Simulation summary

When Ga on Si's site next to Ga on Si's site in alpha-quartz SiO2 in P3221 (charge -1, spin 1/2, about C1 symmetry, nucleus: O with 2 Ga at 1.90 to 1.92 Å, with the most spin) is calculated with DFT-HSE06, the principal ¹⁷O hyperfine value (smallest in size) is 88.0 MHz, the principal ¹⁷O hyperfine value (middle in size) is 89.5 MHz, the principal ¹⁷O hyperfine value (largest in size) is -323 MHz and the core-polarization part of the isotropic ¹⁷O hyperfine coupling is 116 MHz. We ran DFT-HSE06 on the indium–niobium complex (InHf–NbHf) in monoclinic HfO2 (charge -1, spin 1/2, about C1 symmetry, nucleus: O with 3 Hf at 2.15 to 2.26 Å and 1 Nb at 2.16 Å, 2.16 Å from the atom with the most spin) and found that its principal ¹⁷O hyperfine value (smallest in size) is 5.06 MHz, its principal ¹⁷O hyperfine value (middle in size) is 5.90 MHz, its principal ¹⁷O hyperfine value (largest in size) is -6.65 MHz and its core-polarization part of the isotropic ¹⁷O hyperfine coupling is 1.83 MHz.